crystal  symmetry  theory  remark  top optical phonon [cm⁻¹]
AlIrHfMg  F-43m  r2SCAN meta-GGA  without LO-TO splitting  343
BiNbLu2O8  C2  DFT (PBEsol)  without LO-TO splitting  758